At the PBE level, the (010) surface of NbW$_{3}$ (Cmmm, #65) (film 6.7 angstroms in thickness) (remark: doubtful) shows an electronic DOS in a window of about ±0.2 eV centered on the Fermi energy of 0.898 states/eV per atom.
At the PBEsol level, the (110) surface of bcc Fe (Im-3m) (7.9 Å film) shows an electronic DOS in a window of about ±0.2 eV centered on the Fermi energy of 1.240 states/eV per atom, a spin polarization P close to the Fermi level of 21.08 % and a highest spin moment of any atom of 2.422 Bohr magnetons.
According to PBEsol, the (001) surface of PdNiSi$_{2}$ (P2$_{1}$/m, #11) (film 5.8 angstroms in thickness) (remark: doubtful: the k-mesh, or the interpolation on it, may be too coarse) has an electronic DOS in a window of about ±0.2 eV centered on the Fermi energy of 0.544 states/eV per atom.
According to PBEsol, the (10-10) surface of RhCo2 (P-3m1) (4.5 Å film) has an electronic DOS in a window of about ±0.2 eV centered on the Fermi energy of 1.444 states/eV per atom, a spin polarization P close to the Fermi level of -29.89 % and a highest spin moment of any atom of 1.871 Bohr magnetons.
According to PBEsol, the (11-20) surface of Mn$_{2}$IrCoGe$_{2}$ (P-6m2, #187) (film 8.3 angstroms in thickness) has an electronic DOS in a window of about ±0.2 eV centered on the Fermi energy of 0.764 states/eV per atom, a spin polarization P close to the Fermi level of -12.16 % and a highest spin moment of any atom of 2.948 Bohr magnetons.
According to PBEsol, the (010) surface of HfMoSi (Pnma, #62) (film 3.5 angstroms in thickness) has an electronic DOS in a window of about ±0.2 eV centered on the Fermi energy of 0.793 states/eV per atom.
At the PBE level, the (010) surface of Rh$_{2}$Cu$_{3}$Al$_{5}$ (Cm, #8) (film 6.1 angstroms in thickness) shows an electronic DOS in a window of about ±0.2 eV centered on the Fermi energy of 0.464 states/eV per atom.
At the PBE+D3(BJ) level, the (101) surface of CuO (P4$_{2}$/mmc, #131) (film 5.0 angstroms in thickness) shows an electronic DOS in a window of about ±0.2 eV centered on the Fermi energy of 0.600 states/eV per atom.
At the PBE level, the (110) surface of Ni2MnFe (P4/mmm) (3.7 Å film) (remark: doubtful) shows an electronic DOS in a window of about ±0.2 eV centered on the Fermi energy of 0.956 states/eV per atom and a spin polarization P close to the Fermi level of -49.84 %.
According to PBEsol, the (001) surface of WMo$_{2}$ (Fmmm, #69) (film 20.0 angstroms in thickness) has an electronic DOS in a window of about ±0.2 eV centered on the Fermi energy of 0.718 states/eV per atom.
At the LDA level, a (010)-oriented slab of NiCu$_{2}$ (about 11 Å thick, with silver in place of the outermost copper) shows an electronic DOS in a window of about ±0.2 eV centered on the Fermi energy of 0.730 states/eV per atom and a spin polarization P close to the Fermi level of -11.01 %.
At the PBE level, the (010) surface of Ni$_{2}$GeSi (P2$_{1}$/m, #11) (film 5.1 angstroms in thickness) shows an electronic DOS in a window of about ±0.2 eV centered on the Fermi energy of 0.539 states/eV per atom.
At the PBE level, the (001) surface of Hf$_{5}$Te$_{4}$ (I4/m, #87) (film 7.6 angstroms in thickness) shows an electronic DOS in a window of about ±0.2 eV centered on the Fermi energy of 0.919 states/eV per atom.
At the PBEsol level, the (111) surface of Al3Zn (Pm-3m) (11.6 Å film) (remark: doubtful) shows an electronic DOS in a window of about ±0.2 eV centered on the Fermi energy of 0.445 states/eV per atom.
At the PBEsol level, the (001) surface of rock-salt LuS (Fm-3m, #225) (film 15.9 angstroms in thickness) (remark: doubtful: the k-mesh, or the interpolation on it, may be too coarse) shows an electronic DOS in a window of about ±0.2 eV centered on the Fermi energy of 0.353 states/eV per atom.
According to revPBE+D3(BJ), the (001) surface of GaAl$_{2}$ (C2/m, #12) (film 18.8 angstroms in thickness) has an electronic DOS in a window of about ±0.2 eV centered on the Fermi energy of 0.449 states/eV per atom.
At the r2SCAN level, the (11-20) surface of Ag$_{2}$In (R3m, #160) (film 4.5 angstroms in thickness) (remark: doubtful) shows an electronic DOS in a window of about ±0.2 eV centered on the Fermi energy of 0.484 states/eV per atom.
At the PBE level, the (10-10) surface of VMoAs$_{2}$ (P-3m1, #164) (film 5.7 angstroms in thickness) shows an electronic DOS in a window of about ±0.2 eV centered on the Fermi energy of 0.890 states/eV per atom.
At the r2SCAN level, ScAu$_{2}$ (I4/mmm, #139) shows an electronic DOS in a window of about ±0.2 eV centered on the Fermi energy of 0.343 states/eV per atom and an average v$_{F}$ of 6.049 10⁵ m/s.
According to PBE+D3(BJ), a nanosheet of Ni$_{2}$SeTe (R3m, #160) (1 layer thick) has an electronic DOS in a window of about ±0.2 eV centered on the Fermi energy of 0.946 states/eV per atom.
According to PBE, the (10-10) surface of TiFeS$_{2}$ (P-3m1, #164) (film 5.8 angstroms in thickness) has an electronic DOS in a window of about ±0.2 eV centered on the Fermi energy of 0.859 states/eV per atom, a spin polarization P close to the Fermi level of -59.35 % and a highest spin moment of any atom of 2.539 Bohr magnetons.
At the RPBE level, the (100) surface of VNbO4 (I-4m2) (7.7 Å film) shows an electronic DOS in a window of about ±0.2 eV centered on the Fermi energy of 0.481 states/eV per atom, a spin polarization P close to the Fermi level of 91.22 % and a highest spin moment of any atom of 1.781 Bohr magnetons.
At the PBE level, the (001) surface of Pt2Mo-type VNi2 (Immm) (3.8 Å film) shows an electronic DOS in a window of about ±0.2 eV centered on the Fermi energy of 1.966 states/eV per atom.
According to PBE, CuBiOTe (P4/nmm, #129) (remark: doubtful) has an electronic DOS in a window of about ±0.2 eV centered on the Fermi energy of 0.093 states/eV per atom.